First-principles data

With r2SCAN, we obtain for an O atom (bonded to 4 Zn at 1.93 to 1.99 Å) in gallium zinc oxide (amorphous, 1 Ga per 5 Zn) (defect-free, quenched sample 4) (remark: such values missed their lab check; a learned potential made the glass) a ¹⁷O QCC (C_Q) of 1.17 MHz and an electric field gradient asymmetry parameter of 0.36.

With TASK on r²SCAN geometries, we obtain for R3m InGaZnO₄ with 25% of the Zn atoms replaced by B (3.1×10²¹ cm⁻³) (crystal with Ga and Zn in separate layers, periodic array of neutral dopants, at the undoped r2SCAN lattice, site symmetry m, no spin-orbit coupling) (remark: not checked against measurements; the host is distorted throughout the cell; another form is close in energy, and other methods may prefer it) a carrier group velocity at the Fermi surface divided by that of the pristine host band, corrected for the array's zone folding of 0.96, a spectral weight retained by the unfolded band at EF of 86 %, a B-projected weight of the band at EF of 0.6 % and a replaced-atom character of the undoped band at the Fermi surface of 1.9 %.

Calculations on the gas-phase dissociative electron attachment e⁻ + NbF4(OiPr) → NbF4 + OiPr⁻ with ωB97M-V//ωB97X-D3(BJ) (remark: not checked against measurements) yield a thermodynamic threshold energy at 0 K of 2.23 eV.

Calculations on AlH(CH3)Cl adsorbed on Al/Cu-terminated θ-CuAl2(101) with r²SCAN+rVV10//rev-vdW-DF2 (remark: the same calculation in rev-vdW-DF2 missed its lab check) yield a ΔE_ads (negative for stable adsorption) of -1.64 eV and an E_form using solid Al and CH₄, HCl and H₂ gases as references of -1.59 eV.

Calculations on the vapor-phase ligand metathesis of ZrHCl₃ with SiH₄ giving ZrH₂Cl₂ and SiH₃Cl with transition-state theory with Eckart tunneling on ωB97M-V//ωB97X-D3(BJ) (remark: not checked against measurements) yield a log₁₀ of the second-order rate constant (cm³ molecule⁻¹ s⁻¹) in the infinite-pressure limit at 100 °C of -27.9, a log₁₀ of the second-order rate constant (cm³ molecule⁻¹ s⁻¹) in the infinite-pressure limit at 200 °C of -24.9, a log₁₀ of the second-order rate constant (cm³ molecule⁻¹ s⁻¹) in the infinite-pressure limit at 300 °C of -22.9 and a log₁₀ of the second-order rate constant (cm³ molecule⁻¹ s⁻¹) in the infinite-pressure limit at 400 °C of -21.5.

Calculations on N₂H₄ adsorbed on fluorinated β-Ga₂O₃(010) with 2.9 terminal and 8.7 bridging F per nm² (coverage 0.73 per nm², intact) with r²SCAN+rVV10 (remark: the surface is metastable, as it has a lower form; a bond of the surface opens) yield a surface deformation energy of 0.69 eV, an adsorbate deformation energy of 0.16 eV, an interaction energy between the deformed adsorbate and the deformed surface of -3.17 eV, an E_ads,nl (nonlocal dispersion part of the adsorption energy) of -0.19 eV, a ΔZPE_ads of 0.13 eV and a highest adsorbate harmonic frequency of 3547 cm^-1.

With r²SCAN on r²SCAN+rVV10 geometries, we obtain for a surface Pt atom (bonded to H and 9 Pt; 0.1 Å above the adsorbate-free surface's top heavy atom; one of 3 alike) beside the adsorbed product of the step OMe* → H2C=O* + H* (earlier: OMe is adsorbed alone) on bare Pt(111) (coverage 0.94 per nm²) (remark: the program warned about the relaxation's electronic state; the product may have lower forms) a ground-state QTAIM charge of Pt of -0.02 e and an atoms-in-molecules (AIM) charge on Pt with the core vacancy present and its charge counted of 0.04 e.

Calculations on the reaction Rh(CH2CHCHCH)(Cp)* → Rh(Cp)* + CH2CHCHCH* on Rh(100) with r²SCAN+rVV10//rev-vdW-DF2 (remark: this method puts whole depositions too far uphill; an adsorbate's ring lies on the surface, and has nearly left its metal) yield an energy change of the surface reaction, each species adsorbed on its own of -0.02 eV.

Calculations on Bi on Si's site next to S on Si's site in diamond cubic Si (space group Fd-3m) (in its lowest form at each charge) with HSE06 yield a change in charged-state formation energy at EF = VBM, q = +1, hydrostatic ΔV/V = -1.5% of 117 meV, a change in charged-state formation energy at EF = VBM, q = +1, hydrostatic ΔV/V = +1.5% of -118 meV, a ΔEf at -2% biaxial strain in the (001) plane, lowest-energy defect orientation, q = +1, EF = E_VBM of 260 meV, a ΔEf at +2% biaxial strain in the (001) plane, lowest-energy defect orientation, q = +1, EF = E_VBM of -57 meV, an E_form(ε = -1%) − E_form(ε = 0), uniaxial σ ∥ [110], q = +1, EF = EV, lowest-energy orientation of 72 meV and an E_form(ε = +1%) − E_form(ε = 0), uniaxial σ ∥ [110], q = +1, EF = EV, lowest-energy orientation of -56 meV.

With r2SCAN, we obtain for a Ga atom (bonded to 4 O; to 5 O without the defect; 2.52 Å from the defect) at an O vacancy (charge 0; the missing O was bonded to 1 In and 2 Ga; nearest metals In at 1.5 Å, Ga at 1.8 Å, Ga at 2.5 Å, Ga at 3.0 Å and Ga at 3.6 Å) in indium gallium oxide (amorphous, 1 In per 1 Ga) (remark: such values missed their lab check; a learned potential made the glass) a ⁷¹Ga C_Q of -30.8 MHz and an electric field gradient asymmetry parameter of 0.26.

With rev-vdW-DF2, we obtain for chd* → cyclo[CH₂CHCHCHCHCH]* + H* on Ru(0001) with 2.0 CH₂CHCHCH₂ nm⁻² preadsorbed (1.02 nm² cell, chd: 1,3-cyclohexadiene) (remark: this method missed its lab check on clean surfaces' barriers; the barrier may be too high, as the path starts above the reactants' lowest state) an activation energy (Ea) relative to the adsorbed reactant state of 0.37 eV and an ETS(covered) − ETS(clean), both relative to the gas phase of 0.85 eV.

Calculations on the band of the bend of OH bonded to two Hf and Mo (mixed with the bend of OH bonded to two Hf; the higher in wavenumber of 2 such; one mode per cell) at the reacting site after the step O-H* + MoO2Cl2 → O-MoO2Cl* + HCl on OH-terminated monoclinic HfO₂(001) (7.6 bridging OH nm⁻²) (1.1 nm² cell) with rev-vdW-DF2 (remark: not checked against measurements; the product may have lower forms) yield an infrared band strength per cell for out-of-plane polarisation of 29 km/mol.